Calculated properties

PdPtGeSi (space group Pmn2₁) / DFT (PBE) (remark: doubtful: it includes the strain energy of another functional's geometry) / energy of mixing from Pt2GeSi and Pd2GeSi in the Pmn21 structure -5.002 meV/atom